Computed values

| formula | symmetry | functional | V/N [Å³/atom] |
|---|---|---|---|
| PtGeAs | F-43m | GGA-PBE | 19.1 |